First-principles data

## hexagonal GaN, indium-lithium pair (InGa–LiGa), charge -1, spin 1/2, about Cs symmetry, nucleus: Li with 4 N at 1.95 to 2.36 Å, part of the defect, 2.36 Å from the atom with the most spin
r2SCAN on HSE06 geometries results
⁷Li Fermi contact coupling A_iso: -7.86 MHz
dipolar HFCC A_dip of ⁷Li (A∥ = A_iso + 2A_dip): 2.31 MHz
⁷Li quadrupole coupling constant (QCC): -0.38 MHz
integrated spin magnetization in the atom's Voronoi volume: 0.016 electrons